Calculated properties

Cl loss from Si$_2$Cl$_6$* to give SiCl$_2$SiCl$_3$* and Cl* on the Si-terminated (112) facet of tetragonal-phase MoSi$_2$ already carrying 12.1 F adatoms per nm², supercell area of 1.24 nm² by rev-vdW-DF2 (remark: the surface itself rearranges; the layer rearranges into a higher form than its reference, and a lower one may exist; may include a further rebuilding of the surface) -> breaking Cl-Si bond distance at the TS 2.44 Å, transition-state imaginary-mode wavenumber with immobile slab atoms, sign dropped 53 cm^-1, q$_{ads}$(TS), net Bader charge -0.27 e, zero-point vibrational energy correction to the forward reaction barrier -0.01 eV